DFT results

According to ωB97M-V/C-PCM//B3LYP-D4, the aqueous cleavage of the Ge-N bond of GeF3-NHGe(OH)3 (a cluster model of the oxidised surface of a nitride of Ge) by OH⁻ (3 further explicit waters, etchant at 1 mol/L, associative path) (remark: this method missed its lab check) has a Gibbs energy barrier at 25 °C (largest rise from the reactants or any minimum reached first) of 43.0 kJ/mol and a log10 of the Eyring rate per bond in s⁻¹ (25 °C, 1 mol/L of etchant) of 5.3. According to PBE0-D3(BJ)/SMD//B3LYP-D4, the reaction of H$_{3}$PO$_{4}$ with Cd(OH)(H$_{2}$O)$_{2}$–TeH (model compound for CdTe) that cleaves the Cd–Te linkage in aqueous solution (3 additional explicit water molecules, 1 M etchant, pathway in which the metal first binds the incoming group) (remark: this method missed its lab check; the metal has fewer neighbors than in many solids, so may react far more easily than its film; the metal may hold too few waters; ωB97M-V's barriers on metals are below measured ones) has a Gibbs energy barrier at 25 °C (largest rise from the reactants or any minimum reached first) of 69.4 kJ/mol and a log10 of the Eyring rate per bond in s⁻¹ (25 °C, 1 mol/L of etchant) of 0.6.